[HSE12s+SOC] SrPtZn [P-6m2], (11-20) surface, 10.8 Å film: calculated Eg = 0.00 eV